## monoclinic KNaCdTe2 (C2/m)
GGA-PBE results
magnetic moment per atom: 0.0 Bohr magnetons per atom

## rhombohedral Fe4Rh (R-3m)
r²SCAN results
magnetic moment per atom: 2.4 Bohr magnetons per atom
measured: Fe0.8Rh0.2 (alloy): saturation moment per atom = 2.42 μB

## monoclinic Mg7Ag13 (P2/m)
r²SCAN results
magnetic moment per atom: 0.0 Bohr magnetons per atom

## (C6H2O2Cl2)(Cl2) (P-1)
r2SCAN+rVV10 results
magnetic moment per atom: 0.0 Bohr magnetons per atom

## rhombohedral calcium manganese oxide (CaMnO3) (R-3c)
r²SCAN results
magnetic moment per atom: 0.0 Bohr magnetons per atom

## tetragonal ThSbTe (P4/nmm)
GGA-PBE results
magnetic moment per atom: 0.0 Bohr magnetons per atom

## orthorhombic CrCl (Cmcm)
r2SCAN+U results
magnetic moment per atom: 0.0 Bohr magnetons per atom

## orthorhombic KUF4 (Pnma)
r²SCAN results
remark: the magnetic order is undecided
magnetic moment per atom: 0.0 Bohr magnetons per atom